[HSE06 on r2SCAN geometries] BP (F-43m) with 3.12% of the P atoms replaced by C (1.3×10²¹ cm⁻³), regularly spaced neutral dopants, constrained to the pristine r2SCAN cell, no SO coupling (remark: not checked against measurements): scattering potential of the dopant for valence band holes (product of cell volume and r.m.s. matrix element, wave vector change 0.69 Å⁻¹, 0.43 eV from the band edge) = 24 eV Å³
[TASK] interstitial H near the Si3N4/Si(111) interface, 0.6 Å inside a-Si3N4 from interface 1, coordinated by 1 N (q = +1) or 1 Si (q = -1) (remark: one site in one model; one charge is only metastable; the glass itself may hold the carrier; its rebonding leaves an atom further out short of a bond; the same calculation in HSE06 missed its lab check): trap energy E_T − E_V for the 0/-1 transition, referenced to the Si valence band = -0.29 eV
[harmonic transition-state theory on RPBE//rev-vdW-DF2] reaction Ir(EtCp)(chd)* → Ir(chd)* + (EtCp)* on Ir(111) precovered with 5.6 CO per nm², 1.61 nm² cell, chd: 1,3-cyclohexadiene (remark: DFT didn't follow the whole path; the saddle is mainly another motion than the bond's breaking; may be too fast, as any rise to the separated fragments isn't counted; the reactant is unbound in this method, so this means little): lg(k_fwd/s⁻¹) at 200 °C = -9.2, lg(k_fwd/s⁻¹) at 300 °C = -5.7, lg(k_fwd/s⁻¹) at 400 °C = -3.3
[HSE06 on r2SCAN geometries] amorphous indium gallium zinc oxide with an atomic ratio of In:Ga:Zn = 3:1:2, O atom (bonded to 1 In and 4 Zn; 2.88 Å from the defect) at an O vacancy holding two H (charge 0; as two H on metals; the missing O was bonded to 2 In, 1 Ga and 1 Zn; nearest metals In at 2.0 Å, In at 2.2 Å, Ga at 2.3 Å, Zn at 2.8 Å and Ga at 3.3 Å) (remark: such values missed their lab check; a learned potential made the glass; includes a lasting rearrangement of the glass): ¹⁷O quadrupolar coupling constant C_Q = 1.25 MHz
[PBEsol] zinc-blende BN, aluminum in an interstitial position (Al(i)), in the most stable geometry along its diffusion pathway (remark: not checked against measurements): minimum eigenvalue of the elastic dipole tensor P(q = +3), electron chemical potential at the VBM (positive for a defect that expands the host) = 36.1 eV, P_2 (principal elastic dipole components ordered P_1 ≤ P_2 ≤ P_3, positive = expansive), q = +3, E_F = E_VBM = 40.9 eV, maximum eigenvalue of the elastic dipole tensor P_ij for q = +3 and E_F = E_VBM (positive = expansive) = 40.9 eV
[r²SCAN] Ge-doped InGaZnO4 (R3m, 11.1% of Zn sites substituted, 1.4×10²¹ cm⁻³), host crystal with unmixed Ga and Zn layers at its undoped r2SCAN lattice constants, regularly spaced neutral dopants on sites with mirror symmetry only, without spin-orbit effects (remark: not checked against measurements): E_F − E_C = 1.868 eV
[HSE06] 4H-SiC, defect pair of hydrogen in an interstitial position and a vanadium substitutional on silicon, at a cubic (k) Si lattice site, total spin moment 1 μB in the -1 charge state and 2 μB in the -2 charge state (remark: such barriers missed their lab check, and real ones can be far lower): classical e⁻ capture barrier (CCD curve crossing, q_initial = -1) = 0.07 eV, E_b (Marcus), electron capture, q = -1 = 0.07 eV
[rev-vdW-DF2] bare WC(0001), ending in W, ordered monolayer of the carboxylic acid C7H6O2 (R-COOH → RCOO* + ½ H2, R = phenyl), molecules packed at 3.9 per nm², 2 to a cell (remark: this kind of calculation missed its lab check; such tilts were far too large; a carboxylate has bent over, and binds through its carbon too; a ring has leant over, and binds through its carbons): average tail tilt angle from the surface normal = 40.5 degrees
[r2SCAN on PBEsol geometries] NiAl [Pm-3m, no. 221], silver atoms randomly occupying aluminum lattice sites, defect-to-lattice-site ratio 6.1:100, corresponding to 12% of the aluminum positions: N(E_F) = 0.45 states/(eV atom)
[B3LYP-D4/C-PCM] first transition state in the aqueous oxidation of the Si-Si bond of SiHF2-SiH3 (a cluster model of silicon) by H2O2 with NH3, 3 further explicit waters, etchant at 1 mol/L, its parts already together, multistep oxidation; at this point: Si-O forms and H transfer: Si-Si bond distance (bond to the leaving group) = 2.330 Å, absolute value of the imaginary frequency = 730 cm^-1, length of the forming Si–O bond = 2.648 Å, attack angle relative to the bond to the leaving group = 73 degrees
[BEEF-vdW on rescaled rev-vdW-DF2 geometries] H absorbed at a subsurface interstitial site of the Mo/Si-terminated tetragonal MoSi2(110) surface, most stable subsurface site at depths of 2.15 to 4.3 Å, 1.9 H per nm² (remark: the same calculation in rev-vdW-DF2 missed its lab check on pure metals): H solution energy relative to half a gas-phase H2 molecule (negative if exothermic) = 1.19 eV, ΔE vs. H(ads) = 1.31 eV
[r²SCAN] an N vacancy with added 2 H near the interface of SiO2 on the polar faces of Al0.25Ga0.75N, 1.3 Å into the Al0.25Ga0.75N from interface 1, the metal face, (0001), of Al0.25Ga0.75N against SiO2 (remark: one site in one model; the passivant doesn't stay bonded at the defect; the defect moves or rebonds away from this site; this method missed its lab check): d(Ga-H), q = +1 = 1.530 Å, Ga-H stretch harmonic vibrational frequency in the +1 charge state = 2065 cm^-1, anharmonic Ga-H stretch LVM frequency, charge state +1 = 2005 cm^-1, harmonic Ga–deuterium stretch wavenumber, q = +1 = 1471 cm^-1, anharmonic Ga-D LVM wavenumber, q = +1 = 1440 cm^-1
[r²SCAN] amorphous indium gallium zinc oxide with an atomic ratio of In:Ga:Zn = 10:1:1, In atom (bonded to 5 O; 3.34 Å from the defect) at an O vacancy with one H 3.1 Å away (charge -1; as H on metal; the missing O was bonded to 4 In; the metals nearest to the vacant site are In at 1.7 Å, In at 1.9 Å, In at 2.2 Å, In at 3.1 Å and In at 3.7 Å) (remark: not checked against measurements; a learned potential made the glass; it may ionize in a larger cell; metals trap two of the electrons, and in HSE06 such forms are almost never as stable as charge +1; without the cell's charged background, about 0.2 eV higher per unit of positive charge; with the core hole its sign may differ): initial-state indium 1s core-electron binding energy minus its mean value in the film without defects = 0.48 eV, initial-state In 1s core-level binding energy shift relative to the same atom in the defect-free structure = -0.01 eV
[harmonic transition-state theory on rev-vdW-DF2] HCOOH* dissociation into COOH* + H* on the Ru(0001) surface at an acac coverage of 2.5 nm⁻², 1.59 nm² cell, acac: acetylacetonate (remark: this method missed its lab check on clean surfaces' barriers; any barrier to entering the layer is left out; the saddle is mainly another motion than the bond's breaking): log₁₀ of the reaction probability per gas-surface collision at 300 °C, without blocking by the layer = -0.8
[binary-encounter-Bethe (BEB) theory on Hartree-Fock orbitals with an ωB97M-V threshold] gaseous Co(MeCp)(CO), name: carbonyl(methylcyclopentadienyl)cobalt (remark: not checked against measurements): total cross section for ionization by electron impact at 8 eV = 0.104 Å², total cross section for ionization by electron impact at 10 eV = 0.747 Å², total cross section for ionization by electron impact at 12 eV = 1.69 Å², total cross section for ionization by electron impact at 15 eV = 3.05 Å²
[rev-vdW-DF2] a-InGaZnO4 with 6.9 surface OH sites per nm², band of the O-H stretch of OH bonded to Ga and In (one mode per cell) at the reacting site after the step O-H* + O-SiH2(NHtBu)* → (O)2SiH2* + tBuNH2 (earlier: SiH2(NHtBu)2 binds at O-H and loses NHtBu as tBuNH2), cell area 1.2 nm² (remark: not checked against measurements; one small patch, and a learned potential made the glass; the product may have lower forms): IR intensity per cell with the field normal to the surface = 4.1 km/mol